DFT results

At the HSE06 ΔSCF on r2SCAN+rVV10 geometries level, a surface Hf atom (bonded to 6 O, and to F of the adsorbate; 1.5 Å below the adsorbate-free surface's top heavy atom) beside reacted MoF6 (split into F5MoO (with O from the slab, on Hf) and F (on Hf)) on OH-terminated m-HfO2(001) (7.6 bridging OH nm⁻²) (coverage 0.95 per nm²) (remark: its lab check passed, but had no case like this; its calibration, in a metal, may not carry over; other products may be lower; less sure for a transition metal in a compound) shows a Hf 4f7/2 BE (vs. E_vac of the adsorbate-free surface, one-point calibration to experiment) of 21.99 eV.